According to PBEsol on rescaled r²SCAN geometries, cleavage through a sheet of Ru on Rh sites in the (111) plane of Rh in Fm-3m (4.0 Ru per nm² or 1 per 4 primitive cells of the plane, neutral cell, cut between atomic planes 2.19 Å apart) (remark: the same calculation in r2SCAN missed its lab check; may be of another magnetic state) has a segregation energy per Ru atom from the bulk to the relaxed fracture surface (negative for an embrittler) of 0.26 eV and a relative change in relaxed cleavage energy compared with the pristine crystal of 3.4 %.